When Pm-3n Nb3Au(100) on Fd-3m LuIr2(100) is calculated with r²SCAN+rVV10, the work of separation per unit area is 5.47 J/m2, the smallest cross-interface atomic separation is 2.71 Å and the work function of Nb₃Au minus that of LuIr₂ is -0.949 eV.
When the junction between Ga₀.₃₁₂₅Al₀.₆₈₇₅P and Ga₀.₄₃₇₅Al₀.₅₆₂₅P on a (110) GaP substrate is calculated with HSE06+SOC, the conduction band step from Ga0.3125Al0.6875P to Ga0.4375Al0.5625P is 0.0735 eV, the valence band step from Ga0.4375Al0.5625P to Ga0.3125Al0.6875P is -0.0709 eV, the calculated energy gap of Ga0.3125Al0.6875P is 2.19 eV and the calculated energy gap of Ga0.4375Al0.5625P is 2.20 eV.
When orthorhombic ZrSi₂(010) grown on tetragonal Ba₄As₂O(001) is calculated with r²SCAN+rVV10 (remark: this method failed a lab check: work of separation), the work of separation per unit area is 1.23 J/m2.
When hexagonal InGaO₃(101̄2) grown on tetragonal SnO₂(110) is calculated with r²SCAN+rVV10, the work of separation per unit area is 2.33 J/m2, the smallest cross-interface atomic separation is 2.00 Å and the dipole potential step across the interface is 0.639 eV.
When monolayer InSe on graphite is calculated with r²SCAN+rVV10 with HSE06 band edges (remark: this method failed a lab check: a barrier's change between two contacts, against spectra), the n-type Schottky barrier is 0.391 eV and the p-type Schottky barrier is 2.02 eV.
When orthorhombic Ca₂SnO₄(010) grown on cubic ThO₂(111) is calculated with r²SCAN+rVV10, the work of separation per unit area is 1.64 J/m2, the smallest cross-interface atomic separation is 2.06 Å and the dipole potential step across the interface is 0.973 eV.
When VRh₂ (Pnma) is calculated with DFT (r2SCAN), the net spin moment is 0.00 μB per atom.
When SiTe (Cmc21) is calculated with derived from HSE06 and from an estimate of the branch point (r²SCAN+rVV10), the shifted branch-point energy relative to the conduction band minimum is -0.972 eV.
We ran r²SCAN+rVV10 on hexagonal Ti(0001) grown on cubic LaS(100) and found that its work of separation per unit area is 2.05 J/m2, its smallest cross-interface atomic separation is 2.49 Å and its work function of Ti minus that of LaS is 2.79 eV.
When tetragonal Mn₂Au(110) grown on cubic Al(111) is calculated with r²SCAN+rVV10, the work of separation per unit area is 2.92 J/m2, the smallest cross-interface atomic separation is 2.67 Å and the work function of Mn₂Au minus that of Al is 0.453 eV.
We ran r²SCAN+rVV10 with HSE06 band edges on tetragonal ZrSiO₄(100) grown on orthorhombic KAs(010) and found that its valence band step from KAs to ZrSiO₄ is -5.77 eV and its conduction band step from KAs to ZrSiO₄ is -0.626 eV.
When cubic RbI(110) grown on orthorhombic Ge₂ON₂(110) is calculated with r²SCAN+rVV10 with HSE06 band edges, the valence band step from Ge₂ON₂ to RbI is 0.868 eV and the conduction band step from Ge₂ON₂ to RbI is 1.01 eV.